Calculated properties

G0W0@ωB97X-D3(BJ)//ωB97X-D3(BJ) gives gaseous TeOBr (name: bromooxotellurium) (remark: not checked against measurements) a binding energy of occupied level 1 (counted from the highest, with levels of like energy grouped) of 9.0 eV, a binding energy of occupied level 2 (counted from the highest, with levels of like energy grouped) of 10.6 eV, a binding energy of occupied level 3 (counted from the highest, with levels of like energy grouped) of 10.7 eV, a binding energy of occupied level 4 (counted from the highest, with levels of like energy grouped) of 11.0 eV, a binding energy of occupied level 5 (counted from the highest, with levels of like energy grouped) of 11.2 eV and a binding energy of occupied level 6 (counted from the highest, with levels of like energy grouped) of 11.6 eV.
G0W0@ωB97X-D3(BJ)//ωB97X-D3(BJ) predicts that gaseous SnCl2(NHMe2) (name: dichloro(dimethylamine)tin) has a binding energy of occupied level 1 (counted from the highest, with levels of like energy grouped) of 9.0 eV.
G0W0@ωB97X-D3(BJ)//ωB97X-D3(BJ) gives gaseous Zn(iPr)2 (name: diisopropylzinc) a binding energy of occupied level 1 (counted from the highest, with levels of like energy grouped) of 8.3 eV.